Simulation summary

formula & space group & method & result \\
\hline
O$_{10}$PaTh$_4$ & I4/m, tetragonal & r2SCAN meta-GGA & magnitude of the Pa spin magnetic moment with spin-orbit coupling 0.67 μB; net spin magnetic moment including spin–orbit interaction 0.91 μB per formula unit \\
Ba$_2$NbNpO$_6$ & C2/m, monoclinic & r2SCAN meta-GGA & Nb–O nearest-neighbor distance 2.01 Å; Np–O nearest-neighbor distance 2.31 Å; Ba–O nearest-neighbor distance 2.76 Å \\
HfInMnS$_3$ & Cmcm, orthorhombic & r2SCAN meta-GGA & magnetic moment 0.0 μB per atom \\
CoCr$_3$Hf$_2$ & C2/m, monoclinic & r2SCAN meta-GGA & ħω_p 2.99 eV; √⟨v_F²⟩ 2.71 ×10⁵ m/s; ρ$_0$ × λ 16.9 ×10⁻¹⁶ Ω m²; minimum plasma frequency 2.62 eV; plasma frequency along the direction where it is highest 3.28 eV; ρλ along the most favorable axis 14.6 ×10⁻¹⁶ Ω m² \\
LaSc$_5$Zn$_4$ & P4/mmm, tetragonal & r2SCAN meta-GGA & mean La Bader volume 35.4 Å³; mean Sc Bader volume 14.0 Å³; mean Zn Bader volume 25.9 Å³ \\
Sr2NiIr3As4 & P-4m2 & r2SCAN meta-GGA & mean Sr Bader volume 17.0 Å³; mean Ni Bader volume 14.4 Å³; mean Ir Bader volume 21.9 Å³; mean As Bader volume 18.1 Å³ \\
Fe$_8$SnZr$_3$ & R3m, rhombohedral & r2SCAN meta-GGA & enthalpy of formation -0.2 eV per atom \\
HfZr3Co4 & Pmmm & r2SCAN meta-GGA & net magnetization 0.35 T; spin polarization of the density of states at the Fermi level 58 % \\
AlFe$_2$GaMn$_2$Ni$_2$ & P$\bar{4}$m2, tetragonal & r2SCAN meta-GGA & fractional change in magnetic moment per fractional change in volume 1.02; inverse volume compressibility 151 GPa \\
BaF$_6$Sc & R$\bar{3}$m, rhombohedral & r2SCAN meta-GGA & unscreened Drude plasma energy 1.10 eV; unscreened plasma energy (minimum over polarisation directions) 0.36 eV; energy of the lowest plasmon mode 1.51 eV; width of the transparent region above the plasmon frequency 6.67 eV; absorptance averaged over the solar spectrum in the opaque limit 81 %; visible light transmittance of a 10 nm film 99 % \\
Br$_6$Li$_2$Pu & P$\bar{3}$1c, trigonal & r2SCAN+rVV10 shifted to the HSE06 gap & ordinary refractive index at 589 nm 2.10; refractive index along the c axis at 589 nm 2.01 \\
AuBa$_2$LaO$_6$ & Fm$\bar{3}$m, cubic & HSE06 hybrid DFT & calculated bandgap energy 3.5 eV \\
BeGeMgO$_4$ & I$\bar{4}$, tetragonal & r2SCAN meta-GGA & enthalpy of formation -2.5 eV per atom \\
CaYAuGa & P4mm & r2SCAN meta-GGA & density of states at the Fermi level with spin-orbit coupling 0.47 per eV per atom \\
cubic Rb$_{2}$KInF$_{6}$ & - & r2SCAN meta-GGA & modulus of elasticity in shear 14.0 GPa; elastic modulus (E) 37.5 GPa; Poisson ratio (ν) 0.34; crystal density 3.84 g/cm³; inverse volume compressibility 38.5 GPa; elastic anisotropy index Aᵁ 4.6 \\
Br$_6$RbTl$_5$ & C2/m, monoclinic & r2SCAN+rVV10 & energy separation ΔE to the next valence band 0.20 eV \\